First-principles data

PBE+U predicts that Cd2 Co1 Ge1 O5 (P2₁) has an average volume per atom of 13.5 Å^3/atom.